DFT results

harmonic transition-state theory on RPBE//rev-vdW-DF2 predicts that the reaction Me-amd* → CH3NC(CH3)NCH2* + H* on Rh(111) (Me-amd: N,N'-dimethylacetamidinate) has a log10 of the forward rate coefficient in s⁻¹ at 200 °C of 6.8, a log10 of the forward rate coefficient in s⁻¹ at 300 °C of 7.9, a log10 of the forward rate coefficient in s⁻¹ at 400 °C of 8.7 and a log10 of the reverse rate coefficient in s⁻¹ per surface site at 300 °C, for unit coverages of the reacting species of 6.1.
harmonic transition-state theory on optB88-vdW//rev-vdW-DF2 predicts that the H-transfer step from adsorbed MoHOCl2 to the Mo(110) surface, MoHOCl2* → MoOCl2* + H* (remark: the same calculation in rev-vdW-DF2 missed its lab check on barriers; a pose with a barely broken bond is lower; only an estimate, as no saddle converged) has a log10 of the forward rate coefficient in s⁻¹ at 200 °C of 12.6, a log10 of the forward rate coefficient in s⁻¹ at 300 °C of 12.8 and a log10 of the forward rate coefficient in s⁻¹ at 400 °C of 12.9.
harmonic transition-state theory on RPBE//rev-vdW-DF2 gives the reaction BCl2* → BCl* + Cl* on Cu(111) a log10 of the forward rate coefficient in s⁻¹ at 200 °C of 9.4, a log10 of the forward rate coefficient in s⁻¹ at 300 °C of 10.0, a log10 of the forward rate coefficient in s⁻¹ at 400 °C of 10.4 and a log10 of the reverse rate coefficient in s⁻¹ per surface site at 300 °C, for unit coverages of the reacting species of 7.1.
harmonic transition-state theory on optB88-vdW//rev-vdW-DF2 predicts that the reaction HCOOH* → HCO* + OH* on Ru(0001) precovered with 1.9 (EtCp) per nm² (1.59 nm² of surface per periodic cell) (remark: the same calculation in rev-vdW-DF2 missed its lab check on clean surfaces' barriers) has a log10 of the forward rate coefficient in s⁻¹ at 200 °C of 10.1, a log10 of the forward rate coefficient in s⁻¹ at 300 °C of 10.5 and a log10 of the forward rate coefficient in s⁻¹ at 400 °C of 10.8.